DFT results

interstitial O in non-crystalline Ga2O3, E_F = E_c, μ = ½E(O2), O_a–O_b peroxo species when q = 0, r(O_a–Ga) = 1.95, 2.10 Å, r(O_b–Ga) = 1.93, 2.01 Å
functional: r2SCAN meta-GGA
remark: a learned potential made the glass; not checked against measurements, and a related check on crystals missed; one site in one model
E_f (q = 0): 0.70 eV
E_f (q = -2): -2.04 eV

gaseous VCl3(NMe2)
functional: ωB97M-V//PBE0-D3(BJ)
ground-state 2S+1: 2

clean Ru(0001), F atom (bonded to C, and to Ru of the surface) of intact adsorbed CF2, adsorbed at a surface density of 0.99 × 10¹⁴ per cm²
functional: RPBE ΔSCF on r2SCAN+rVV10 geometries
remark: its lab check passed, but had no case like this
fluorine 1s electron binding energy below the Fermi level after calibration against a single experimental peak: 685.07 eV

amorphous SiO2 with 4.1 OH per 100 Å² of surface, tetrakis(tert-butoxo)hafnium adsorbed on a full inhibitor layer of butylphosphonic acid (bound by BuPO3H2 + OH* → PC4H10O3* + H2O; 3.4 per nm²), in-plane cell area 1.45 nm²
functional: transition-state theory on rev-vdW-DF2//r2SCAN+rVV10
remark: not checked against measurements; crowded by its periodic images; one patch of a glass that a learned potential made; the slab has a lower form; with estimated vibrations
base-10 logarithm of the rate constant for desorption of the intact molecule in s⁻¹ at 150 °C: 11.3

NH* + O* → OH* + N* step on the Si-terminated (110) facet of Mo5Si3
functional: harmonic transition-state theory on optB88-vdW//rev-vdW-DF2
remark: the same calculation in rev-vdW-DF2 missed its lab check on barriers
200 °C forward rate constant per site at unit coverages, log10(k/s⁻¹): -6.6
300 °C forward rate constant per site at unit coverages, log10(k/s⁻¹): -3.1
400 °C forward rate constant per site at unit coverages, log10(k/s⁻¹): -0.6
log10(k_rev/s⁻¹) at 300 °C, per site at unit coverages: 4.8

Ga adatom on free-standing monovacancy graphene (one C atom missing), adatom at its binding site
functional: r2SCAN+rVV10
Bader effective charge of Ga, positive for electron loss: 1.19 e
m_Hirshfeld(Ga): 0.00 Bohr magnetons
N↑ − N↓: 0 Bohr magnetons
shortest Ga–C interatomic distance: 1.83 Å

gaseous CF3I, name: trifluoroiodomethane
functional: r2SCAN-D4//ωB97X-D3(BJ)
remark: not checked against measurements
adiabatic EA: 1.39 eV
vertical detachment energy of the anion: 2.72 eV

gas-phase reaction Hf(MeCp)(OiPr)3 → Hf(MeCp)(OH)(OiPr)2 + propene
functional: PBE0-D3(BJ)
remark: not checked against measurements
ΔH_rxn at 298 K: 80.0 kJ mol⁻¹
entropy of reaction at 298 K and 1 bar: 194 J/(mol K)

amorphous HfO2 with 6.7 OH per 100 Å² of surface, HfCl4 adsorbed on a full inhibitor layer of butylamine (bound by BuNH2 + OH* → C4H10N* + H2O; 4.2 per nm²), less one molecule per cell,, in-plane cell area 1.19 nm²
functional: transition-state theory on rev-vdW-DF2//r2SCAN+rVV10
remark: not checked against measurements; one patch of a glass that a learned potential made; with estimated vibrations
activation energy for molecular desorption from the Arrhenius equation at 250 °C: 1.67 eV
base-10 logarithm of the rate constant for desorption of the intact molecule in s⁻¹ at 150 °C: -2.7
base-10 logarithm of the rate constant for desorption of the intact molecule in s⁻¹ at 250 °C: 1.1
base-10 logarithm of the rate constant for desorption of the intact molecule in s⁻¹ at 350 °C: 3.7

N on O's site in amorphous In2O3, at an O site originally bonded to In at 2.09 Å, In at 2.10 Å, In at 2.17 Å
functional: DD-PBE0
remark: a learned potential made the glass; not checked against measurements, and a related check on crystals missed; a single hole may be bound too weakly; one site in one model
effective correlation energy U_eff: 1.38 eV

gaseous Ir(hfac)(cod), name: (1,5-cyclooctadiene)(hexafluoroacetylacetonato)iridium
functional: ωB97M-V//ωB97X-D3(BJ)
proportion of C 2p character in the extra electron's orbital in the optimised anion structure: 60 %
proportion of O 2p character in the extra electron's orbital in the optimised anion structure: 29 %
proportion of F 2p character in the extra electron's orbital in the optimised anion structure: 4 %
share of the attached electron's orbital in the relaxed anion not accounted for by the isolated atoms' occupied shells: 4 %
excess-electron orbital RMS radius (optimised anion): 2.1 Å

an O vacancy holding one H in amorphous Ga-Zn oxide (Ga:Zn = 5:1)
functional: HISS
remark: a learned potential made the glass; not checked against measurements
SD over sites of the vacancy-filling reaction energy per H atom, H2 gas as source, charge 0 before and +1 after filling, E_F = E_CBM: 0.50 eV
SD over sites of the vacancy-filling reaction energy per H atom, H2 gas as source, charge +2 before and +1 after filling, E_F = E_CBM: 0.69 eV

Zn in place of one Al atom in the top plane of the Al(111) surface
functional: rev-vdW-DF2
remark: this method missed its lab check on pure metals
E_f(Zn_Al) with respect to solid Zn and Al: 0.00 eV
segregation energy E_seg with respect to the same type of site at a depth of 4.7 Å (negative if this site is favoured): -0.10 eV

Se_P substitutional impurity in free-standing 2D black phosphorus (phosphorene)
functional: r2SCAN+rVV10 + spin-orbit coupling
remark: such values missed their lab check
transition level ε(+1/0) measured from the VBM: 0.04 eV
transition level ε(+1/0) measured down from the CBM: 0.99 eV
CTL (+1/0) w.r.t. vacuum: -5.15 eV
transition level ε(0/−1) measured from the VBM: 1.13 eV
transition level ε(0/−1) measured down from the CBM: -0.10 eV
CTL (0/-1) w.r.t. vacuum: -4.06 eV

gas-phase dissociative ionization e⁻ + Mg(OH)(OMe) → Mg(OMe)⁺ + OH + 2 e⁻
functional: r2SCAN-D4//ωB97X-D3(BJ)
remark: not checked against measurements
thermochemical reaction threshold ΔE(0 K): 11.88 eV

elemental silicon (Si), Be interstitial, M_tot = 0 μ_B at q = +2, M_tot = 1 μ_B at q = +1
functional: HSE06 hybrid DFT
remark: such values missed their lab check
energy released on relaxing charge state +2 from the equilibrium geometry of charge state +1 to its own: 0.12 eV
energy released on relaxing charge state +1 from the equilibrium geometry of charge state +2 to its own: 0.03 eV